Simulation summary

| Compound | System | Method | Remark | Ionization rate constant Kiz for Maxwellian electrons at Te = 2 eV [m³/s] | Ionization rate constant Kiz for Maxwellian electrons at Te = 3 eV [m³/s] | Ionization rate constant Kiz for Maxwellian electrons at Te = 5 eV [m³/s] | Ionization rate constant Kiz for Maxwellian electrons at Te = 10 eV [m³/s] |
|---|---|---|---|---|---|---|---|
| gaseous MgH(vinyl) | name: hydrido(vinyl)magnesium | binary-encounter-Bethe (BEB) theory on G0W0 levels//ωB97X-D3(BJ) | not checked against measurements | 4.3e-16 | 3.1e-15 | 1.8e-14 | 7.8e-14 |